Calculations on monoclinic Y4Te3SeS3 (C2) with DD-r2SCANH yield a calculated band gap of 2.40 eV.

With PBEsol+D3(BJ), we obtain for orthorhombic barium triselenide (Aea2) a highest zone-centre vibration of the computed cell of 235.7 cm⁻¹.

Calculations on tetragonal Ag2ZnGa (I-4m2) with r²SCAN (remark: doubtful) yield a resistivity times mean free path, ρλ (along c) of 14.07 10⁻¹⁶ Ω m².

With GGA-PBEsol, we obtain for orthorhombic ZrRhPdAg (Pmmm) a density of states within about 0.2 eV of the Fermi level of 0.207 states/eV per atom and a mean Fermi velocity of 3.910 10⁵ m/s.

Calculations on triclinic Sb2OSeS (P1) with GGA-PBEsol (remark: without LO-TO splitting) yield a highest zone-center phonon of 592 cm-1.

Calculations on orthorhombic W2CoRh (Pmm2) with GGA-PBEsol yield a lowest optical phonon at the zone centre (negative if imaginary) of 85.26 cm⁻¹, an electron-phonon coupling constant λ of 0.494 and an electrons' mean free path at 300 K of 5.688 nm.

Calculations on trigonal ScCu2GaO4 (P-3m1) with GGA-PBEsol yield a formation energy of -1.90 eV/atom.

With DFT-LDA, we obtain for YLuH4S4Cl2 (Pm) (remark: doubtful: it includes the strain energy of another functional's geometry) a formation energy of -1.30 eV/atom.